Calculated properties

harmonic transition-state theory on optB88-vdW//rev-vdW-DF2 gives CH₂C* → CHC* + H* on the Si-terminated Mo₃Si(110) surface (remark: the same calculation in rev-vdW-DF2 missed its lab check on barriers) a 200 °C forward rate constant, log10(k/s⁻¹) of 1.6, a 300 °C forward rate constant, log10(k/s⁻¹) of 3.6, a 400 °C forward rate constant, log10(k/s⁻¹) of 5.0 and a log10 of the site-normalized backward rate constant in s⁻¹ at unit coverages, 300 °C of 8.9.

harmonic transition-state theory on RPBE//rev-vdW-DF2 predicts that the reaction Ir(EtCp)(cod)* + H* → Ir(cod)* + EtCpH* on Si-terminated IrSi(011) (axes b < a < c) (EtCpH: 1-ethylcyclopentadiene, cod: 1,5-cyclooctadiene) (remark: the path may rise further; the barrier may be far too high, as the path may not begin at the reactant's lowest pose; only an estimate, as no saddle converged) has a 200 °C forward rate constant per site at unit coverages, log10(k/s⁻¹) of -6.2, a 300 °C forward rate constant per site at unit coverages, log10(k/s⁻¹) of -3.0, a 400 °C forward rate constant per site at unit coverages, log10(k/s⁻¹) of -0.8 and a log10 of the site-normalized backward rate constant in s⁻¹ at unit coverages, 300 °C of -20.2.

harmonic transition-state theory on optB88-vdW//rev-vdW-DF2 predicts that *CH₃C(CH₃)C(CH₃)CH₃ → *CH₃C(CH₂)C(CH₃)CH₃ + *H over Ru(101̄1) (remark: the same calculation in rev-vdW-DF2 missed its lab check on barriers) has a 200 °C forward rate constant, log10(k/s⁻¹) of 9.5, a 300 °C forward rate constant, log10(k/s⁻¹) of 10.0, a 400 °C forward rate constant, log10(k/s⁻¹) of 10.3, a log10 of the site-normalized backward rate constant in s⁻¹ at unit coverages, 300 °C of 4.8 and a log10 of the reactive sticking probability at 300 °C of 0.0.

harmonic transition-state theory on r2SCAN+rVV10//rev-vdW-DF2 predicts that the H₂O* + Cl* → HCl* + OH* step on the (0001) surface of Co (remark: the same calculation in rev-vdW-DF2 missed its lab check on barriers) has a 200 °C forward rate constant per site at unit coverages, log10(k/s⁻¹) of 1.5, a 300 °C forward rate constant per site at unit coverages, log10(k/s⁻¹) of 3.6, a 400 °C forward rate constant per site at unit coverages, log10(k/s⁻¹) of 5.0 and a log10 of the site-normalized backward rate constant in s⁻¹ at unit coverages, 300 °C of 12.2.